* 2H-elemental silicon, at a pressure of 4 GPa: rSCAN electron effective mass 0.26 m_e [observed: Si (phase not stated) at ambient pressure: electron mass = 0.19 m_e (smallest effective mass)]
* CaCN2 (calcium carbodiimide) [R-3m]: DFT-LDA electron effective mass 0.59 m_e
* wurtzite BeTe [P63mc]: PBE+D3(BJ) (remark: doubtful) electron effective mass 0.35 m_e
* wurtzite cadmium(II) selenide, at a pressure of 3 GPa: WC electron effective mass 0.06 m_e [observed: CdSe (wurtzite, P63mc) at ambient pressure: electron mass = 0.13 m_e (300 K)]